Computed values

SrNi4P3 (P4/mmm) by r²SCAN => DOS at EF 0.60 per eV per atom
Er2Cu2In (P4/mbm) by r²SCAN => DOS at EF 0.76 per eV per atom
Y3RhIr2Zn2In (Amm2) by r²SCAN => DOS at EF 0.59 per eV per atom
Ba8PdPtAu2 (P2/m) by r²SCAN => DOS at EF 0.56 per eV per atom